crystal, symmetry, case, theory, mean density of states in a window of roughly ±0.4 eV centred on E_F [states/eV per atom]
cubic BaHg, Pm-3m, "neutral Hg vacancy, 32 atoms/cell", SCAN, 0.764